First-principles data

- HfO2/SiO2/Si0.5Ge0.5(001) (channel strained to Si), O atom (bonded to 3 Hf at 1.95 to 2.23 Å; 0.1 Å into the amorphous SiO2 from the SiO2/HfO2 interface nearest the channel's lower face) in a stack: PBEsol ΔSCF on HSE06 geometries (remark: atoms' shifts narrowly missed their lab check; one small model of the interface; the alloy is an ordered stand-in; a final state kept from drawing electrons into an empty level) shift in oxygen 1s binding energy from the average for atoms inside the amorphous SiO2 layer atop the channel -1.07 eV, initial-state contribution to the O 1s core-level shift relative to the mean line position inside the amorphous SiO2 on the upper face of the channel 0.01 eV, final-state contribution to the O 1s core-level shift relative to the mean line inside the amorphous SiO2 on the upper face of the channel -1.08 eV
- magnesium oxide, magnesium-site mercury (Hg(Mg)), μ_tot(q = +1) = 1 μB, μ_tot(q = 0) = 0 μB: hybrid DFT (HSE06) (0/+) level relative to the valence band maximum 1.01 eV, (0/+) level's depth below the conduction band minimum 5.53 eV
- low-density a-InGaZnO4 model with ρ = 5.24 g·cm⁻³, O atom (neighbours Ga at 1.91 Å (which has 4 O), In at 2.18 Å (5 O), In at 2.22 Å (6 O), In at 2.23 Å (6 O)), sample 8, generated by quenching, no defect introduced, smeared by 1 eV, energy axis anchored to the peak position measured for ZnO: LAK with a full core hole on r2SCAN geometries (remark: not checked against measurements; a learned potential made the glass) absolute height of the 1st of 2 peaks in the oxygen K-edge absorption spectrum 1.04 Mb, σ_abs at O K-edge peak 2 of 2 0.87 Mb
- SiH2Cl2 on clean Cu(110), non-dissociative adsorption, θ = 0.93 nm⁻²: r2SCAN+rVV10 (remark: at best metastable, as a reacted form is lower in r2SCAN+rVV10) E_def,surf 0.13 eV, molecular deformation energy on adsorption 3.41 eV, adsorbate-slab interaction energy, excluding deformation energies -4.92 eV, adsorption energy contribution from nonlocal vdW correlation -0.47 eV, change in zero-point energy upon adsorption -0.04 eV, maximum harmonic frequency of the adsorbate 1448 cm-1
- germanium, complex of a bismuth substitutional and a tin substitutional (Bi(Ge)–Sn(Ge)), at the measured lattice, charge +1, atom: Bi with 3 Ge at 2.67 to 2.68 Å and 1 Sn at 2.81 Å, part of the defect: DFT (r2SCAN) QTAIM atomic charge of Bi in the ground state -0.05 e
- an O vacancy with added NH near the interface of amorphous Al2O3 on amorphous InGaZnO4, 0.6 Å into the amorphous Al2O3 from interface 1: hybrid DFT (HSE06) (remark: one site in one model; a lower structure may be missing; the passivant doesn't stay bonded at the defect; its depth differs with its charge; not checked against measurements) binding energy with respect to the gas-phase NH radical (positive when bound) for a Fermi level in the middle of the amorphous InGaZnO4 band gap 0.98 eV, E_b(NH) (free-radical reference, E_F = E_CBM of a-InGaZnO4, positive if bound) 3.60 eV
- α-cristobalite SiO2(101) surface with 4.9 single silanol groups per nm², band of the Si-O stretch of OH bonded to Si (the lower in wavenumber of 2 such; one mode per cell) at the reacting site after the step Zn-O-H* + Hf(NMe2)4 → Zn-O-Hf(NMe2)3* + HNMe2 (earlier: ZnMe2 binds at O-H and loses Me as CH4, then H2O replaces the grafted group's Me with OH, releasing CH4), computational cell 1.6 nm² in area: r2SCAN+rVV10 (remark: not checked against measurements; the product may have lower forms) integrated IR absorption intensity per cell, polarised along the surface normal 58 km/mol
- self-trapped holes (a peroxide at charge +2) in amorphous In-Ga oxide (In:Ga = 1:5), on atoms within a few Å of an O site at the top of the valence band, originally bonded to Ga at 1.77 Å, Ga at 1.78 Å, Fermi level at the conduction band minimum, against the perfect film: hybrid DFT (HSE06) (remark: a learned potential made the glass; not checked against measurements, and a related check on crystals missed; a single hole may be bound too weakly; one site in one model) formation energy in charge state +1 2.28 eV
- amorphous InZnO_x (In/Zn = 2/1), 9 non-hydroxyl O atoms (those within 4 Å of the defect) at interstitial H (charge -1; as a hydroxyl; nearest metals Zn at 2.4 Å, Zn at 2.7 Å, Zn at 2.7 Å, In at 2.8 Å and In at 2.9 Å): DFT (r2SCAN) (remark: not checked against measurements; a learned potential made the glass; it may ionize in a larger cell; metals trap two of the electrons, and in HSE06 such forms are almost never as stable as charge +1; includes a lasting rearrangement of the glass; without the cell's charged background, about 0.2 eV higher per unit of positive charge) site-averaged initial-state O 1s CLBE shift relative to the same sites without the defect -0.17 eV
- CH3CH(CH3)NCHCH* → CH3CH(CH3)N* + C2H2* on Al-terminated Ni2Al3(10-11): RPBE//rev-vdW-DF2 (remark: not checked against measurements) ΔE_rxn (species adsorbed separately) -0.19 eV
- transition state of the gas-phase reaction MoH2Cp2 + SiH(NH2)3 → MoH3Cp + Si(NH2)3(cyclo[CHCHCHCHCH]), triplet path; second reactant: a molecular model of a hydride on nitride; surface modeled: silicon nitride: ωB97X-D3(BJ) (remark: another of the model's groups binds in the highest saddle, which may lie too low) absolute frequency of the imaginary mode 213 cm-1, Mo···Si separation in the additional bonding contact between the reactants 3.24 angstrom, Mo-Si MBO (additional reactant–reactant bond) 0.16, Hirshfeld charge of the first reactant fragment -0.01 e, sum of atomic spin populations over the first reactant 1.92
- the reaction CH3* → CH2* + H* on Mo(321) precovered with 7.2 CH3 per nm², 1.11 nm² cell: r2SCAN+rVV10//rev-vdW-DF2 (remark: not checked against measurements; the search may have missed a lower arrangement of the layer) ΔE_rxn (species adsorbed separately) -0.55 eV
- gaseous CoO, name: cobalt monoxide: binary-encounter-Bethe (BEB) theory on G0W0 levels//ωB97X-D3(BJ) (remark: not checked against measurements) electron-impact TICS at 10 eV 0.0992 Å², electron-impact TICS at 12 eV 0.470 Å², electron-impact TICS at 15 eV 1.21 Å², electron-impact TICS at 20 eV 2.32 Å², electron-impact TICS at 30 eV 3.79 Å², electron-impact TICS at 50 eV 5.19 Å²
- vitreous La2Si2O7, reaction La-O + H2 → La-H + H-O of one molecule with one La-O bond, transition state, typical 2.64 Å bond, attacked La [8 O], leaving O [1 Si, 3 La, 94°, 98° and 113° to the bond]: r2SCAN+rVV10 (remark: a learned potential made the glass; other bonds change too; the attacked bond doesn't fully break) imag. freq. (rest of host fixed) 172 cm-1, La–O distance (attacked atom to leaving atom) 2.75 angstrom, distance between the attacked La and the attacking H of the molecule 2.37 angstrom, attacking hydrogen–transferred hydrogen separation 2.06 angstrom, leaving O–transferred H separation 0.98 angstrom
- hydroxylated monoclinic HfO2(-111) surface with terminal and bridging OH densities of 2.3 and 2.3 nm⁻², respectively, reaction O-H* + VCl4 → O-VCl3* + HCl (first ligand exchange), slab model with a 1.31 nm² lateral cell: HSE06-D3(BJ)//r2SCAN+rVV10 (remark: r2SCAN+rVV10 missed its lab check on barriers; a higher saddle may lie on the way; a lower path may exist; no saddle was found; other bonds change too; the path ends above the lowest product, and the step's own rise may be far lower) overall energy barrier including desorption (largest rise from any state to a later one) 2.25 eV
- shorted capacitor of wurtzite Al0.67Sc0.33N (0001) on Ti-ended TiN(111) and under W(110), 8 cation planes thick, ordered alloy with zigzag chains of the rarer cation, rock-salt TiN and bcc W strained to fit the film, abrupt single-domain model, polarized away from the top interface: TASK on r2SCAN+rVV10 geometries (remark: not checked against measurements; the bottom electrode is strained by up to 5.6%) out-of-plane internal field E_int in the film (positive if parallel to the polarization) 4.5 MV/cm